DFT results

crystal; space group; case; functional; result
LiInS2; Pna21; (100) surface, 10.3 Å film; HSE06; "average nearest-neighbor distance ⟨d_NN⟩ 2.379 Å; height difference between the highest and lowest nuclei in the film 8.501 Å; minimum interatomic distance 2.296 Å"
(010)-oriented NaLi2AsO4 surface; #31; 10.4 Å film; HSE06; "average nearest-neighbor distance ⟨d_NN⟩ 1.809 Å; height difference between the highest and lowest nuclei in the film 8.442 Å; minimum interatomic distance 1.674 Å"
Zr2C; R-3m; (11-20) surface, 6.6 Å film; r2SCAN; "average nearest-neighbor distance ⟨d_NN⟩ 2.192 Å; height difference between the highest and lowest nuclei in the film 4.975 Å; minimum interatomic distance 2.135 Å"
(110)-oriented V2AuS4 surface; #44; 9.2 Å film; r2SCAN; "average nearest-neighbor distance ⟨d_NN⟩ 2.277 Å; height difference between the highest and lowest nuclei in the film 8.331 Å; minimum interatomic distance 2.141 Å"
(110)-oriented Bi3InTe6 surface; #36; 9.6 Å film; HSE06; "average nearest-neighbor distance ⟨d_NN⟩ 2.879 Å; height difference between the highest and lowest nuclei in the film 7.765 Å; minimum interatomic distance 2.799 Å"
(10-10)-oriented Fe3Al2Si surface; #194; 4.1 Å film; r2SCAN; "average nearest-neighbor distance ⟨d_NN⟩ 2.431 Å; height difference between the highest and lowest nuclei in the film 2.692 Å; minimum interatomic distance 2.292 Å"
(001)-oriented AuSnSb surface; #61; 13.1 Å film; r2SCAN; "average nearest-neighbor distance ⟨d_NN⟩ 2.699 Å; height difference between the highest and lowest nuclei in the film 11.07 Å; minimum interatomic distance 2.687 Å"
(001)-oriented SrPd5Bi2 surface; #71; 17.2 Å film; r2SCAN; "average nearest-neighbor distance ⟨d_NN⟩ 2.758 Å; height difference between the highest and lowest nuclei in the film 16.80 Å; minimum interatomic distance 2.673 Å"
(100)-oriented PdAu2Sn6 surface; #12; 15.1 Å film; r2SCAN; "average nearest-neighbor distance ⟨d_NN⟩ 2.758 Å; height difference between the highest and lowest nuclei in the film 14.65 Å; minimum interatomic distance 2.673 Å"
Co5Pt2; C2/m; (001) surface, 17.1 Å film; PBEsol; "average nearest-neighbor distance ⟨d_NN⟩ 2.469 Å; height difference between the highest and lowest nuclei in the film 15.76 Å; minimum interatomic distance 2.350 Å"
(101)-oriented MoCuAl4 surface; #123; 13.5 Å film; r2SCAN; average nearest-neighbor distance ⟨d_NN⟩ 2.432 Å
Co2Pt5Ni3; C2/m; (100) surface, 8.1 Å film; PBEsol; "average nearest-neighbor distance ⟨d_NN⟩ 2.515 Å; height difference between the highest and lowest nuclei in the film 7.072 Å; minimum interatomic distance 2.447 Å"